Crystal  Case  Theory  Remark  Result
GaAlAs₂ (P-4m2) at a substitutional Zn doping level of 1.4×10²¹/cm³ (12.5% of Ga positions)  ordered alloy, periodic dopants in charge state q = 0, undoped lattice parameters from r2SCAN, w/o SOC  HSE06 on r2SCAN geometries  this method missed its lab check  Moss–Burstein shift from rigid-band doping of the pure host to the same hole concentration 0.389 eV; optical effective mass m*_opt (undoped host, rigid bands, same hole concentration) 0.494 m₀; bare plasma frequency ωp of the pristine host under rigid-band p-type doping to the same carrier density 1.95 eV
InSb (space group F-43m) doped with 9.0×10²⁰ cm⁻³ Ge occupying 6.25% of the Sb sublattice  periodically arranged neutral impurities, cell dimensions from r2SCAN+rVV10 for the undoped crystal, no spin-orbit interaction  r2SCAN meta-GGA  the same calculation in HSE06 missed its lab check  blue shift of the absorption edge 0.546 eV; hole Drude effective mass 0.397 m₀; ωp (unscreened) 1.77 eV